{"formula": "Si vacancy near the SiO2/4H-SiC(1-100) interface", "case": "2.8 Å into the 4H-SiC from interface 1, at a site bonded to 4 C", "xc": "TASK", "remark": "one site in one model; one charge is only metastable; the same calculation in HSE06 missed its lab check", "trap energy ET − EV for the -3/-4 transition, with EV of 4H-SiC [eV]": 3.20}